DFT results

| crystal | functional | remark | result |
|---|---|---|---|
| a-Si0.61Sr0.2Al0.19Ox | r2SCAN+rVV10 | a learned potential made the glass | harmonic heat capacity (100 K) 0.256 J/(g K); harmonic heat capacity (150 K) 0.382 J/(g K); harmonic heat capacity (200 K) 0.485 J/(g K); harmonic heat capacity (250 K) 0.570 J/(g K); harmonic heat capacity (300 K) 0.641 J/(g K); harmonic heat capacity (400 K) 0.745 J/(g K) |
| Co–Zr metallic glass (81 at.% Co and 19 at.% Zr) | DFT (r2SCAN) | a learned potential made the glass; this method failed its lab check | vibrational thermal conductivity at 300 K 0.81 W/(m K) |
| a-Ge–Te–Se (19 at.% Ge, 69 at.% Te and 12 at.% Se) | r2SCAN with HSE06's shift | a learned potential made the glass | refractive index at 1550 nm 4.165 |
| amorphous aluminum lanthanum oxide (La/(Al+La) = 0.15) | r2SCAN+rVV10 | a learned potential made the glass; this method failed its lab check; its conductivities tend to be low | Allen-Feldman thermal conductivity (100 K) 0.460 W/(m K); Allen-Feldman thermal conductivity (150 K) 0.715 W/(m K); Allen-Feldman thermal conductivity (200 K) 0.910 W/(m K); Allen-Feldman thermal conductivity (250 K) 1.05 W/(m K); Allen-Feldman thermal conductivity (400 K) 1.29 W/(m K); Allen-Feldman thermal conductivity (500 K) 1.37 W/(m K) |
| Mo–Zn–Al–B metallic glass (44 at.% Mo, 18 at.% Zn, 12 at.% Al and 26 at.% B) | DFT (r2SCAN) | a learned potential made the glass; this method failed its lab check | total thermal conductivity (600 K) 8.49 W/(m K) |
| a-Si-Y-O-N (cation ratio Si:Y = 92:8, N/(N+O) = 0.1) | DFT (r2SCAN) | a learned potential made the glass | calculated gap with tail states 3.796 eV |
| Fe–Cr–Si–B metallic glass (59 at.% Fe, 25 at.% Cr, 5 at.% Si and 11 at.% B) | DFT (r2SCAN) | a learned potential made the glass | density 6.97 g/cm³ |
| Co–Fe–Nb metallic glass (60 at.% Co, 29 at.% Fe and 11 at.% Nb) | DFT (r2SCAN) | a learned potential made the glass; some cells are partly ordered | harmonic heat capacity (500 K) 0.391 J/(g K); harmonic heat capacity (600 K) 0.395 J/(g K) |
| amorphous Ag18Te82 | r2SCAN+rVV10 | a learned potential made the glass | harmonic heat capacity (500 K) 0.200 J/(g K); harmonic heat capacity (600 K) 0.200 J/(g K) |
| a-TaGaNbOx (Ta:Ga:Nb = 77:18:5) | r2SCAN with HSE06's shift | a learned potential made the glass | calculated Tauc gap 4.694 eV; refractive index at 633 nm 2.029 |
| a-Si0.65Zn0.17Al0.1B0.08Ox | r2SCAN with HSE06's shift | a learned potential made the glass | calculated Tauc gap 5.390 eV; refractive index at 633 nm 1.539 |
| a-Hf0.57Al0.43Ox | r2SCAN+rVV10 | a learned potential made the glass | density 7.380 g/cm³; Young's modulus 155.003 GPa; mean coordination of the cations 5.748; mean bond length 2.003 Å; formation energy -3.531 eV/atom |